Q: What does r2SCAN+D3(BJ) give for 2H-WSe2 (space group P63/mmc) (+2.25% biaxial strain in the (0001) plane, other dimensions held)?
A: The strain-induced change in total energy is 14.97 meV/atom and the average in-plane stress (tensile positive) is 5.057 GPa.

Q: What does PET-OMat-S (machine-learned potential) give for ordered WAl0.5Ga0.5S4 (space group Cm) (+6.75% shear deformation between [010] and [100])?
A: The strain-induced change in total energy is 9.091 meV/atom and the shear stress τ is 2.216 GPa.

Q: What does SCAN+rVV10 give for Mg2Cd2HgSeTe4 (space group Cm) (-3% biaxial strain in the (010) plane, other dimensions held)?
A: The strain-induced change in total energy is 20.43 meV/atom and the average in-plane stress (tensile positive) is -3.379 GPa.

Q: What does HISS give for AlZn3 (space group C2/m) (+2% (010) biaxial strain) (remark: doubtful: the k-mesh, or the interpolation on it, may be too coarse)?
A: The strain-induced change in total energy is 0.924 meV/atom and the average in-plane stress (tensile positive) is 0.285 GPa.

Task: estimate the Stillinger-Weber (force field) result for wurtzite ZnS (uniaxial strain ε = -4.5% along [1-100]).
Answer: strain-induced change in total energy 10.20 meV/atom and uniaxial tensile stress (negative in compression) -4.049 GPa

Task: estimate the PBEsol result for MgSrS2O8 (space group R-3) (under biaxial strain of +3% in the (0001) plane, other dimensions fixed).
Answer: strain-induced change in total energy 9.729 meV/atom and average in-plane stress (tensile positive) 4.093 GPa

Q: What does r2SCAN give for Ga2La3 (space group I4/mmm) (+3% (001) biaxial strain) (remark: doubtful)?
A: The strain-induced change in total energy is 7.406 meV/atom.

Q: What does rev-vdW-DF2 give for HfSSe (space group P3m1) (under biaxial strain of -4.5% in the (0001) plane, other dimensions fixed)?
A: The strain-induced change in total energy is 51.88 meV/atom and the average in-plane stress (tensile positive) is -8.184 GPa.

Task: estimate the vdW-DF-cx result for BiTl2Ag3O6 (space group C2/m) (+0.8% (100) biaxial strain).
Answer: strain-induced change in total energy 0.449 meV/atom and average in-plane stress (tensile positive) 0.487 GPa

Q: What does SevenNet-l3i5 (machine-learned potential) give for LaLuAg2Cu2Zn6 (space group Imm2) (+1.6% biaxial strain in the (010) plane, other dimensions held)?
A: The strain-induced change in total energy is 4.717 meV/atom and the average in-plane stress (tensile positive) is 2.539 GPa.

Task: estimate the LDA result for ordered In1.5Ga0.5S1.5Se1.5 (space group R3) (-3% (0001) biaxial strain).
Answer: strain-induced change in total energy 19.85 meV/atom and average in-plane stress (tensile positive) -4.857 GPa

Task: estimate the PET-OMAD-S+D3(BJ) (machine-learned potential) result for wurtzite BeO (space group P63mc) (+2% (10-10) biaxial strain).
Answer: strain-induced change in total energy 8.052 meV/atom and average in-plane stress (tensile positive) 9.176 GPa

Task: estimate the PBEsol result for K2LaYO4 (space group P2/m) (+2.25% shear strain between [010] and [001]).
Answer: strain-induced change in total energy 0.873 meV/atom and shear stress τ 0.733 GPa

Task: estimate the r2SCAN-L result for Mg5CaAs4 (space group P-3m1) (under biaxial strain of -4.5% in the (10-10) plane, other dimensions fixed).
Answer: strain-induced change in total energy 41.32 meV/atom and average in-plane stress (tensile positive) -7.425 GPa

Task: estimate the r2SCAN+D3(BJ)-ATM result for AcCsSeTe (space group R3m) (uniaxial strain ε = -0.8% along [0001]).
Answer: strain-induced change in total energy 0.297 meV/atom and uniaxial tensile stress (negative in compression) -0.281 GPa

Q: What does SevenNet-0 (machine-learned potential) give for PbSe2 (space group Pa-3) (under biaxial strain of +2.4% in the (111) plane, other dimensions fixed)?
A: The strain-induced change in total energy is 7.073 meV/atom and the average in-plane stress (tensile positive) is 1.377 GPa.